{"formula": "Cu2NiMn3(PO4)6", "sg": "P1", "xc": "r²SCAN+U", "m_e* [m_0]": 16.00}
{"formula": "TaCo5Ga4", "sg": "P4/mmm", "xc": "r2SCAN", "logarithmic derivative of the magnetic moment with respect to volume": 2.67, "K [GPa]": 174}